Simulation summary

Task: estimate the DFT-PBEsol result for the (110) surface of Lu4Nb5Mo3Ga6C6 (Cm).
Answer: surface energy σ 2.1 J m-2

Q: What does DFT-r2SCAN give for Ga$_2$Ti$_4$N(102) (P4/mmm, #123)?
A: The surface energy σ is 2.0 J m-2.

Q: What does DFT-r2SCAN give for Ga$_8$As$_7$N(331) (F$\bar{4}$3m, #216)?
A: The surface energy σ is 0.8 J m-2.

Task: estimate the DFT-r2SCAN result for Be$_2$RuNi$_2$Th(130) (Cmmm, #65) (no spin).
Answer: surface energy σ 2.3 J m-2

Task: estimate the DFT-r2SCAN result for palmierite-type Nb$_2$Ba$_3$O$_8$(0001).
Answer: surface energy σ 0.7 J m-2

Q: What does DFT-r2SCAN give for the (001) surface of Ta2N3F (C2/m)?
A: The surface energy σ is 0.4 J m-2.

Q: What does DFT-r2SCAN give for Ta$_4$CuNa$_3$O$_{12}$(10$\bar{1}$) (Pm, #6) (remark: may be polar)?
A: The surface energy σ is 0.9 J m-2.

Q: What does DFT-r2SCAN give for InTi$_3$B$_4$(0001) (P$\bar{6}$m2, #187)?
A: The surface energy σ is 1.8 J m-2.

Q: What does DFT-r2SCAN give for the (112) surface of NaSr2CuTi2Ta2O12 (P42/n)?
A: The surface energy σ is 1.2 J m-2.

Task: estimate the DFT-r2SCAN result for Tc$_4$N(100) (P2/m, #10).
Answer: surface energy σ 2.1 J m-2

Task: estimate the DFT-r2SCAN result for Ta$_3$P(100) (I$\bar{4}$, #82).
Answer: surface energy σ 2.7 J m-2

Q: What does DFT-r2SCAN give for Ti$_2$NiTe$_4$(103) (C2/m, #12)?
A: The surface energy σ is 0.3 J m-2.

Task: estimate the DFT-r2SCAN result for ZnMg$_2$SeS$_2$(110) (Cmc2$_1$, #36).
Answer: surface energy σ 0.5 J m-2

Q: What does DFT-r2SCAN give for Ta$_4$Hf$_2$N$_3$(201) (P4$_2$/mnm, #136)?
A: The surface energy σ is 2.6 J m-2.

Task: estimate the DFT-r2SCAN result for BeZnGa₄SnGeP₈(103) (P4̄2m, #111).
Answer: surface energy σ 1.1 J m-2

Q: What does DFT-r2SCAN give for Be$_3$Rh$_2$Co$_2$Si(100) (P$\bar{4}$m2, #115) (no spin)?
A: The surface energy σ is 2.6 J m-2.

Q: What does DFT-r2SCAN give for Cr$_3$ZnO$_4$(20$\bar{1}$) (Cm, #8) (remark: perhaps lowered by a distortion)?
A: The surface energy σ is 0.4 J m-2.

Q: What does DFT-r2SCAN give for the (011) surface of Tl2Ge2O7 (Imma) (remark: may be polar)?
A: The surface energy σ is 1.0 J m-2.

Task: estimate the DFT-r2SCAN result for W$_2$Ta$_3$SiB$_2$(310) (I4cm, #108).
Answer: surface energy σ 3.3 J m-2

Q: What does DFT-r2SCAN give for Be$_2$OsNi$_2$Pa(041) (Cmmm, #65) (no spin)?
A: The surface energy σ is 2.4 J m-2.

Task: estimate the DFT-r2SCAN result for Ga$_3$Ti$_2$Hf$_2$Lu$_2$N$_3$(010) (Cmc2$_1$, #36).
Answer: surface energy σ 1.6 J m-2

Q: What does DFT-r2SCAN give for B2 RhY(211) (Pm$\bar{3}$m, #221)?
A: The surface energy σ is 1.5 J m-2.

Q: What does DFT-r2SCAN give for AlScYLaO$_6$(1$\bar{1}$2) (P$\bar{1}$, #2)?
A: The surface energy σ is 1.4 J m-2.

Q: What does DFT-r2SCAN give for Be$_4$RhNi$_4$Si(310) (P4/m, #83) (no spin)?
A: The surface energy σ is 2.4 J m-2.